{"compound": "a-La2Si2O7", "system": "reaction Si-O + CH3OH → Si-OCH3 + H-O of one molecule with one Si-O bond, one site chosen for a low-lying TS, bond length 1.62 Å, attacked Si neighbors: 4 O, leaving O neighbors: 1 Si + 2 La, angles to the bond: 85°, 125°", "method": "r2SCAN on r2SCAN+rVV10 geometries", "remark": "barely checked against measurements; a learned potential made the glass; other bonds change too; probably about 0.2 eV too low, to judge by coupled cluster on molecules; the search is unsure in glasses with a metal", "transition-state energy (relative to the free gas and the empty glass) [eV]": 0.43}
{"compound": "germanium (100)-(2×1) surface whose dimers each carry one OH and one H, with OH always on the same side of the row", "system": "etch step (*Ge)2(*GeH)Ge(OH) + HCl(g) → (*Ge)(*GeH)GeCl(OH) + *GeH (HCl breaking the Ge-Ge back bond), at the Ge initially bonded to O at 1.80 Å and to Ge at 2.44, 2.45 and 2.52 Å, breaking its 2.45 Å bond, 1.28 nm² cell", "method": "RPBE//r2SCAN+rVV10", "remark": "r2SCAN+rVV10 missed its lab check on barriers; a higher saddle may lie on the way; a lower path may exist; the saddle covers only a later part of the step", "transition-state energy (relative to the separated reactants) [eV]": 2.00}
{"compound": "B- and P-doped silica glass with B:P:Si = 3:2:14 (simulated as Si28B6P4O75)", "system": "reaction B-O + H2S → B-SH + H-O of one molecule with one B-O bond, one representative bond, r = 1.35 Å, attacked atom B (neighbors O ×3), leaving atom O (neighbors B ×1, Si ×1, bond angle 142°)", "method": "PBE0-D3(BJ) on r2SCAN+rVV10 geometries", "remark": "barely checked against measurements; the glass is a bond-switching model; probably about 0.2 eV too low, to judge by coupled cluster on molecules", "transition-state energy (relative to the free gas and the empty glass) [eV]": 1.90, "activation barrier (from the molecule's lowest state beside the bond) [eV]": 2.04}
{"compound": "fluorosilicate glass (SiOF) with 7% F (modelled as Si36F8O68)", "system": "reaction Si-O + H2S → Si-SH + H-O of one molecule with one Si-O bond, at one 1.59 Å bond picked as typical, with the attacked Si bonded to 1 F and 3 O, and the leaving O to 2 Si at an angle of 153° to the bond", "method": "r2SCAN+rVV10", "remark": "barely checked against measurements; the glass is a bond-switching model; probably about 0.2 eV too low, to judge by coupled cluster on molecules; the attacked bond doesn't fully break", "transition-state energy (relative to the free gas and the empty glass) [eV]": 2.03, "activation barrier (from the molecule's lowest state beside the bond) [eV]": 2.34}